Q: What does PBEsol on HSE06 geometries give for the Ga$_\text{In}$–Ga$_\text{In}$ pair in bixbyite In$_2$O$_3$ (charge +1, spin 1/2, on the In site with 6 O at a mean 2.18 Å and the In site with 6 O at a mean 2.19 Å, about C1 symmetry, nucleus: In with 6 O at 2.09 to 2.32 Å, 4.85 Å from the atom with the most spin)?
A: The ¹¹⁵In nuclear quadrupole coupling constant is -186 MHz and the local spin population from Voronoi analysis is 0.001 electrons.